DFT results

According to r2SCAN+rVV10, the etch step (*Si)(*SiH)2SiBr + H2O(g) → (*Si)(*SiH)SiBr(OH) + *SiH2 (H2O breaking the Si-Si chain bond) on (110) surface of silicon with every outermost atom terminated by a single hydrogen atom (in-plane cell area of 1.25 nm²) (remark: not checked against measurements) has a reactant adsorption energy (negative if bound) of -0.19 eV and a reaction energy ΔE$_r$ (product relative to isolated reactants) of 0.65 eV.
At the HSE06-D3(BJ)//r2SCAN+rVV10 with a ωB97M-V cluster correction level, the reaction O-H* + Ta(NMe2)5 → O-Ta(NMe2)4* + HNMe2 (first ligand exchange) on a-SiO$_2$ at a surface coverage of 4.1 OH/nm² (simulation cell of area 1.45 nm²) (remark: not checked against measurements; one patch of a glass that a learned potential made) shows a reactant adsorption energy (negative if bound) of -1.24 eV, an overall reaction energy ΔE (isolated reactants → isolated products) of -1.65 eV, a net energy change for adsorption plus surface reaction, starting from separated reactants and excluding product desorption of -2.03 eV and a desorption energy of the gaseous byproduct of 0.38 eV.
At the rev-vdW-DF2//r2SCAN+rVV10 level, the etch step (*Si)3CH + H2O(g) → (*Si)2CH2 + *Si(OH) (H2O breaking the C-Si back bond) on (000$\bar{1}$)-oriented 4H-SiC in which every outermost carbon atom carries one hydrogen atom (in-plane cell area of 0.98 nm²) (remark: not checked against measurements; on the hexagonally stacked one of this polytype's two terraces) shows a reactant adsorption energy (negative if bound) of -0.14 eV.
At the rev-vdW-DF2//r2SCAN+rVV10 level, the reaction N-H* + CoCp(CO)2 → N-Co(CO)2* + CpH (first ligand exchange) on (0001) surface of β-Si$_3$N$_4$ covered by 6.0 NH$_2$ and 6.0 NH per nm² (surface supercell of 1.50 nm²) (remark: not checked against measurements) shows an adsorption energy before reaction (negative if bound) of -0.47 eV, a reaction energy ΔE, separated reactants → separated products of 1.56 eV, a best-site reaction energy including product desorption, from separated reactants to separated products (best of the sites found) of 1.52 eV, an E$_{rxn}$ with the gaseous product still adsorbed, relative to the separated reactants of 1.22 eV and a desorption energy E$_{des}$ (gaseous product) of 0.33 eV.
According to RPBE//r2SCAN+rVV10, the reaction OH* + HCOOH → O2CH* + H2O (surface group's replacement) on hydroxylated bixbyite In2O3(111), with 3.4 bridging OH per nm² (1.78 nm² cell) (remark: not checked against measurements; a more strongly bound state lies off this path) has an adsorption energy before reaction (negative if bound) of -0.27 eV.
At the HSE06-D3(BJ)//r2SCAN+rVV10 level, the reaction O-TiCl3* + H2O → O-TiCl2(OH)* + HCl (co-reactant's ligand exchange; following O-H* + TiCl4 → O-TiCl3* + HCl; the grafted Ti is bonded to one O and one OH of the surface) on a-HfO$_2$ at a surface coverage of 6.7 OH/nm² (simulation cell of area 1.19 nm²) (remark: not checked against measurements; one patch of a glass that a learned potential made) shows a reactant adsorption energy (negative if bound) of -0.59 eV, an overall reaction energy ΔE (isolated reactants → isolated products) of 0.07 eV, a net energy change for adsorption plus surface reaction, starting from separated reactants and excluding product desorption of -0.50 eV and a desorption energy of the gaseous byproduct of 0.58 eV.
At the r2SCAN+rVV10 level, the ligand transfer F* + Zn(CH3)2 → CH3* + ZnF(CH3), which hands CH3 to a top Zr atom (originally bonded to 6 F) on ($\bar{1}$11)-oriented β-ZrF$_4$ surface (cell area 1.80 nm²) (remark: not checked against measurements) shows an adsorption energy before reaction (negative if bound) of -0.54 eV, an overall reaction energy, separated reactants to separated products of 1.33 eV, an energy change from the separated reactants to the products as adsorbed, desorption not included of 0.04 eV and a desorption energy of the product molecule of 1.29 eV.
According to rev-vdW-DF2//r2SCAN+rVV10, the reaction H2O(g) + C2H5* → OH* + C2H6(g) (exchange with a surface group; the molecule's H atom bonds to the surface group's C atom, and the rest of the molecule stays on the surface) at a surface In atom on InN(0001) surface with spectator H adatoms away from the reaction site (3/4 ML H, with an H-terminated In neighbour, 1.30 nm² supercell) (remark: not checked against measurements) has an adsorption energy before reaction (negative if bound) of -0.96 eV, a reaction energy ΔE, separated reactants → separated products of -0.79 eV, an E$_{rxn}$ with the gaseous product still adsorbed, relative to the separated reactants of -1.03 eV and a desorption energy E$_{des}$ (gaseous product) of 0.24 eV.
At the rev-vdW-DF2//r2SCAN+rVV10 level, the reaction O-H* + InMe3 → O-InMe2* + CH4 (first ligand exchange) on TiN(111) where the next N layer is entirely O, one in three of which bears H (surface supercell of 0.93 nm²) (remark: not checked against measurements) shows an adsorption energy before reaction (negative if bound) of -1.03 eV, a reaction energy ΔE, separated reactants → separated products of -1.84 eV, an E$_{rxn}$ with the gaseous product still adsorbed, relative to the separated reactants of -2.03 eV and a desorption energy E$_{des}$ (gaseous product) of 0.19 eV.
According to HSE06-D3(BJ)//r2SCAN+rVV10, the etch step *InF + HF(g) → *InF-F + H (on 1 P), where F is shared with In (HF splitting its H-F bond; once the site has reacted with 1 HF) on clean (110) surface of InP (cell area 1.47 nm²) (remark: not checked against measurements) has an adsorption energy before reaction (negative if bound) of -1.06 eV and a ΔE from the separated reactants to the product of -0.55 eV.
At the r2SCAN+rVV10 level, the etch step CF4(g) → CF3 (on 1 Al and 1 O) + F (on 1 Al) (CF4 breaking its C-F bond) on bare a-Al$_2$O$_3$ (in-plane cell area of 1.11 nm²) (remark: not checked against measurements; one patch of a glass that a learned potential made) shows a reactant adsorption energy (negative if bound) of -0.33 eV and a reaction energy ΔE$_r$ (product relative to isolated reactants) of -2.51 eV.
At the rev-vdW-DF2//r2SCAN+rVV10 level, the ligand transfer F* + B(CH3)3 → CH3* + BF(CH3)2, which hands CH3 to a top Zr atom (originally bonded to 5 F and 3 O) on fluorinated m-ZrO$_2$($\bar{1}$11) with 18.0 F/nm² (cell area 1.33 nm²) (remark: not checked against measurements; the starting site has a lower form; the surface is metastable, as it has a lower form) shows an adsorption energy before reaction (negative if bound) of -0.32 eV, an overall reaction energy, separated reactants to separated products of 0.73 eV, an energy change from the separated reactants to the products as adsorbed, desorption not included of 0.65 eV and a desorption energy of the product molecule of 0.07 eV.